First-principles data

* monoclinic HfLa2CaP4 [No. 10]: HSE06 theoretical band gap 0.0 eV
* rhombohedral Ga3CuHf2 [No. 166]: r²SCAN theoretical band gap 0.0 eV
* trigonal InAcTeO6 [No. 163]: HSE06 theoretical band gap 4.5 eV
* AgIn2SbTe2 [Cmc21]: HSE06 theoretical band gap 0.5 eV
* monoclinic V2Ca3O8 [No. 12]: HSE06 theoretical band gap 5.1 eV; vs lab value: V2Ca3O8 (R3c): optical gap 3.5 eV (fundamental absorption boundary, optical absorption)
* triclinic (C6H10N2)Cl2 [No. 2]: HSE06 theoretical band gap 5.0 eV
* Ta5VW6 [Immm]: r²SCAN theoretical band gap 0.0 eV
* triclinic C8H10Br2N6O2Zn [No. 2]: HSE06 theoretical band gap 4.5 eV
* trigonal Bi3Au8Ba [No. 156]: r²SCAN theoretical band gap 0.0 eV
* monoclinic CrRbI3 [No. 15]: HSE06 theoretical band gap 2.3 eV
* triclinic C15H14F2O3S [No. 2]: HSE06 theoretical band gap 4.9 eV
* trigonal Pt2RbS3 [No. 164]: HSE06 theoretical band gap 2.2 eV